Computed values

Within r²SCAN+SOC, LaSc2Ga3 [P4/mmm] is found to have a mean atomic volume of 21.1 Å3/atom.
K2CaCl4 [C2/m, No. 12] was studied in DFT (PBEsol), where its mean atomic volume equals 28.3 Å3/atom.